First-principles data

ωB97M-V//ωB97X-D3(BJ) run on gas-phase dissociation Zr(OMe)4(NH3)⁺ → Zr(OMe)3(NH3)⁺ + OCH3 (remark: not checked against measurements) finished: dissociation energy at 0 K = 1.00 eV